compound & case & functional & remark & IIR per cell (E ⊥ surface) [km/mol] \\
\hline
Si(100)-(2×1)-H phase with all dimers doubly occupied as H–Si–Si–H & band of the antisymmetric deformation of CH3 bonded to N (mixed with the antisymmetric deformation of CH3 bonded to C; 6 modes per cell) at the reacting site after the step Si-H* + Hf(NEtMe)4 → Si-Hf(NEtMe)3* + HNEtMe, computational cell 1.2 nm² in area & PBEsol & not checked against measurements; the product may have lower forms & 22 \\
α-cristobalite SiO2(101) surface with 4.9 single silanol groups per nm² & band of the O-H stretch of weakly hydrogen-bonded OH bonded to Si (the lower in wavenumber of 2 such; one mode per cell) at the reacting site before the step Hf-O-H* + HfCl4 → Hf-O-HfCl3* + HCl (earlier: HfCl4 binds at O-H and loses Cl as HCl, then H2O replaces the grafted group's Cl with OH, releasing HCl (three times)), computational cell 1.6 nm² in area & r2SCAN+rVV10 & not checked against measurements & 16 \\